Calculated properties

Compound	Symmetry	Case	Method	Density of states within about 0.2 eV of the Fermi level [states/eV per atom]
PdPt3Ge2Si2	Pm	+2.4% biaxial strain in the (001) plane, other dimensions held	revPBE	0.273